With optB86b-vdW, we obtain for a 5-layer stack of BN in Ab Ca Ac Cb Bc stacking (sites lettered from the bottom, anions in capitals) (remark: not checked against measurements) a lattice constant (fixed at the lone layer's) of 2.510 Å, an interlayer binding energy (per interface) of 25.45 meV/Å², an electrostatic potential step (vacuum above minus below) of 4.2 mV and an out-of-plane 2D polarization (positive upward) of 0.037 pC/m.
With r2SCAN+rVV10, we obtain for a 4 ML WSe2 film with layer sequence (AbA)(CaC)(BcB)(CbC) (sites lettered from the bottom, anions in capitals) a lattice constant (fixed at the lone layer's) of 3.303 Å.
With optB86b-vdW, we obtain for a 4 ML MoSe2 film with layer sequence (AbA)(CaC)(BcB)(CbC) (sites lettered from the bottom, anions in capitals) (remark: not checked against measurements) a lattice constant (fixed at the lone layer's) of 3.291 Å, an interlayer binding energy (per interface) of 25.10 meV/Å², an electrostatic potential step (vacuum above minus below) of 104.6 mV and an out-of-plane 2D polarization (positive upward) of 0.926 pC/m.
Calculations on a 5-layer stack of MoS2 in AbA CaC AbA BcB CbC stacking (sites lettered from the bottom, anions in capitals) with optB86b-vdW (remark: not checked against measurements) yield a lattice constant (fixed at the lone layer's) of 3.161 Å, an interlayer binding energy (per interface) of 25.26 meV/Å², an electrostatic potential step (vacuum above minus below) of -59.6 mV and an out-of-plane 2D polarization (positive upward) of -0.528 pC/m.
With r2SCAN+rVV10, we obtain for a bilayer of MoSSe (Se-Mo-S from the bottom) on WSe2 sliding from AbA BcB to AbA CaC stacking (sites lettered from the bottom, anions in capitals, strained to a common lattice) (remark: not checked against measurements) a lattice constant of 3.269 Å, a biaxial strain of the WSe2 layer of -1.04 %, a biaxial strain of the MoSSe (Se-Mo-S from the bottom) layer of 1.03 %, a magnitude of the electrostatic potential step across a lone MoSSe layer on this lattice of 0.732 V, a change in the electrostatic potential step (vacuum above minus below) of 82.5 mV and a switchable 2D polarization (half the magnitude of the change in the vertical dipole per area) of 0.365 pC/m.
With DFT-LDA, we obtain for a 3-layer stack of GaS in AbbA BccB CbbC stacking (sites lettered from the bottom, anions in capitals) (remark: not checked against measurements) a lattice constant (fixed at the lone layer's) of 3.532 Å, an electrostatic potential step (vacuum above minus below) of -23.9 mV and an out-of-plane 2D polarization (positive upward) of -0.212 pC/m.
Calculations on a 5-layer stack of WS2 in AbA BcB AbA BcB CbC stacking (sites lettered from the bottom, anions in capitals) with rev-vdW-DF2 (remark: not checked against measurements) yield a lattice constant (fixed at the lone layer's) of 3.170 Å, an interlayer binding energy (per interface) of 22.63 meV/Å², an electrostatic potential step (vacuum above minus below) of -61.1 mV and an out-of-plane 2D polarization (positive upward) of -0.541 pC/m.
With DFT-LDA, we obtain for an α-In2Se3-type monolayer of Ga2S3 (at -4% biaxial strain, relaxed from a polar start, fourfold metal below and sixfold above) (remark: not checked against measurements) a lattice constant of 3.412 Å, a thickness between its outer atomic planes of 6.03 Å, a height of the middle anion above the metals' mean of 0.318 Å, an out-of-plane 2D polarization (positive upward) of -14.00 pC/m, an electrostatic potential step (vacuum above minus below) of -1.581 V and a mean in-plane 2D stress (positive if tensile) of -7.41 N/m.